First-principles data

At the LDA level, Mg2La3YO8 (Amm2) shows a formation energy of -3.51 eV per atom.
According to HSE06, Rb4CuAu3O8 (Cm) (remark: doubtful: two programs disagree under PBEsol) has a calculated band gap of 2.45 eV.
According to WC, Cd2Cu4S5Se (P3m1) has a calculated band gap of 0.00 eV.
According to PBEsol, Ag2PtF6 (P-3m1) has a volume of 12.6 Å³ per atom.